{"compound": "amorphous InGaZnO4 of low density (5.53 g/cm³)", "system": "O atom (bonded to 3 In and 1 Ga; to 2 In and 2 Ga without the defect; 3.56 Å from the defect) at interstitial H (charge -1; as a hydroxyl; nearest metals In at 2.5 Å, In at 2.7 Å, Ga at 2.9 Å, In at 3.0 Å and Ga at 3.0 Å)", "method": "LAK on r2SCAN geometries", "remark": "such values missed their lab check; a learned potential made the glass; it may ionize in a larger cell; metals trap two of the electrons, and in HSE06 such forms are almost never as stable as charge +1", "¹⁷O quadrupolar coupling constant C_Q [MHz]": 3.42}